rubidium actinium indium oxide (Rb3Ac2InO6) (space group C2/m) by DFT (r2SCAN) => electron band mass 0.39 m_0
Nb3SI4Br3 (space group P3m1) by r2SCAN+rVV10 => electron band mass 2.60 m_0
La(SH)S (space group P21/m) by DFT (r2SCAN) => electron band mass 2.30 m_0
lead mercury chloride (Pb2HgCl4) (space group C2/m) by r2SCAN+rVV10 => electron band mass 0.31 m_0
strontium chromium fluoride (Sr5Cr3F19) (space group P1) by r2SCAN+U => electron band mass 2.70 m_0
thorium plutonium oxide (Th2PuO6) (space group P-3m1) by DFT (r2SCAN) => electron band mass 23.00 m_0
double perovskite Cs2CuSbCl6 by r2SCAN+rVV10 => electron band mass 0.38 m_0
BaAlBrCl4 (space group C2/m) by r2SCAN+rVV10 => electron band mass 0.54 m_0
CuC10N2H6I4Cl2 (space group P-1) by r2SCAN+rVV10 => electron band mass 8.30 m_0
potassium praseodymium palladium oxide (KPrPdO3) (space group C2/m) by DFT (r2SCAN) => electron band mass 0.52 m_0
francium thallium fluoride (FrTlF3) (space group Fm-3m) by DFT (r2SCAN) => electron band mass 0.75 m_0
C11H16BrN (space group P21) by r2SCAN+rVV10 => electron band mass 7.10 m_0
strontium magnesium germanide (SrMgGe) (space group Pnma) by DFT (r2SCAN) => electron band mass 0.29 m_0
RbRuAsO6 (space group P312) by DFT (r2SCAN) => electron band mass 2.90 m_0
silver scandium tungsten oxide (AgScW2O8) (space group P1) by DFT (r2SCAN) => electron band mass 2.90 m_0
intermetallic PaCu5 (space group F-43m) by DFT (r2SCAN) => electron band mass 2.20 m_0